Simulation summary

Formula & Space group & System & Functional & IP [eV] \\
\hline
MgGaAs & C2 & (100) surface, 11.1 Å film & HSE12 & 4.63 \\
orthorhombic InAl$_2$NP$_2$ & Imm2 & (100) surface, 7.5 Å slab & SG4 & 5.44 \\
orthorhombic ZnSiO$_3$ & Pnc2 & (010) surface, 3.6 Å slab & optB88-vdW & 6.32 \\
hexagonal YPdAs & P6$_3$mc & (11$\bar{2}$0) surface, 8.6 Å slab & r2SCAN & 4.00 \\